Formula; Case; Functional; Remark; Lower limit of the common logarithm of the Ru(0001)-to-SiOCH uptake-rate ratio at 250 °C; Lower limit of the common logarithm of the Ru(0001)-to-SiOCH uptake-rate ratio at 350 °C; Upper limit of the log10 uptake-rate ratio Ru(0001)/SiOCH at 250 °C; Upper limit of the log10 uptake-rate ratio Ru(0001)/SiOCH at 350 °C
bare Ru(0001) versus methylated amorphous SiO2 (a model of SiOCH), with 2.8 Si-CH3 and 1.4 OH per nm²; "initial uptake of tricarbonyl(trimethylenemethane)ruthenium after the inhibitor N,N-dimethylaniline (100 Pa; a layer with a one-molecule gap in each cell wherever it stays), precursor at 10 Pa"; transition-state theory on optB88-vdW//r2SCAN+rVV10 (no better than guessing on published processes); "r2SCAN+rVV10 missed its lab check on sticking probabilities; first steps on ideal surfaces, not a film's selectivity; one patch of a glass that a learned potential made; the limits are for a further step that takes 1 s or no time; the slab may have a lower form; this approach missed its lab check on selectivity; uptake on Ru(0001) may be too high; uptake on SiOCH may be too low"; 7.5; 7.0; 9.1; 10.5